Calculated properties

gas-phase dissociative electron attachment e⁻ + RuMe3 → RuMe2⁻ + CH3 by ωB97M-V//ωB97X-D3(BJ) (remark: not checked against measurements; a ground state's spin is unsure) → 0 K thermochemical limit for the reaction 1.36 eV
gas-phase dissociative electron attachment e⁻ + CoCp(NH3) → CoCp⁻ + NH3 by B2GP-PLYP-D3(BJ)//ωB97X-D3(BJ) (remark: not checked against measurements; a structure keeps a stray imaginary mode) → 0 K thermochemical limit for the reaction 0.61 eV